| crystal | method | density of states within about 0.2 eV of the Fermi energy [states/eV per atom] | average band velocity magnitude at E_F [10⁵ m/s] | G_Hill [GPa] | E_Hill [GPa] | elastic constant C11 [GPa] | elastic constant C12 [GPa] |
|---|---|---|---|---|---|---|---|
| NaCl-type zirconium monosulfide | GGA-PBEsol | 0.623 | 8.241 | 61.79 | 162.8 | 355.1 | 45.74 |